## Ge₃Si₃N₈ (Pm), C atom occupying a N lattice site (C(N)) (site 7 of 8), 1 in every 16 substituted
PBE+D3(BJ) results
net spin moment of the cell: 0.999 μB
largest spin moment on one atom: 0.357 μB

## 2H-MoSe₂, neutral interstitial H atom (Hᵢ), 24-atom supercell
HSEsol results
remark: doubtful
net spin moment of the cell: 0.500 μB
largest spin moment on one atom: 0.158 μB

## CoV₂O₆ (C2/m), Mo atom occupying a vanadium lattice site (Mo(V)), 1 in every 6 substituted
PBEsol results
net spin moment of the cell: 8 μB
largest spin moment on one atom: 2.171 μB

## La₅YO₉ (P3m1), neutral La vacancy (V(La)) (site 3 of 5), 45-atom supercell
PBEsol results
net spin moment of the cell: 3 μB
largest spin moment on one atom: 0.301 μB

## Na3SbO4 (P-43n), Sn substituting for Sb, 1 in 4
r2SCAN+rVV10 results
net spin moment of the cell: 1 μB
largest spin moment on one atom: 0.178 μB

## GaAlS₃ (P1̄), neutral Ga vacancy (V(Ga)), 30-atom supercell
PBE results
net spin moment of the cell: 0.999 μB
largest spin moment on one atom: 0.299 μB

## PbSnBr₂I₂ (R3m), neutral I vacancy (V(I)) (next to 3 Sn), 24-atom supercell
PBE results
remark: doubtful: the moment doesn't fit the electron count, so bands are partly filled on this k-mesh
net spin moment of the cell: 0.779 μB
largest spin moment on one atom: 0.089 μB

## NaLi₃S₂ (Fd3̄m), neutral interstitial O atom (Oᵢ), 24-atom supercell
revTPSS results
net spin moment of the cell: 2 μB
largest spin moment on one atom: 0.350 μB

## lonsdaleite (C) (P63/mmc), neutral C vacancy, 72-atom cell
PBEsol results
remark: doubtful: the moment doesn't fit the electron count, so bands are partly filled on this k-mesh
net spin moment of the cell: 1.556 μB
largest spin moment on one atom: 0.283 μB

## Al₂PSb (Pmm2), Pb atom occupying an Al lattice site (Pb(Al)) (next to 3 P and 1 Sb), 1 in every 12 substituted
r2SCAN results
remark: doubtful
net spin moment of the cell: 0.309 μB
largest spin moment on one atom: 0.035 μB

## SnSi₂Ge₃ (Cm), vanadium atom occupying a Sn lattice site, 1 in every 5 substituted
optB88-vdW results
net spin moment of the cell: 1 μB
largest spin moment on one atom: 1.327 μB

## Hf₃ZrO₈ (Amm2), F atom occupying an O lattice site (F(O)) (site 2 of 6), 1 in every 16 substituted
PBEsol results
net spin moment of the cell: 0.999 μB
largest spin moment on one atom: 0.282 μB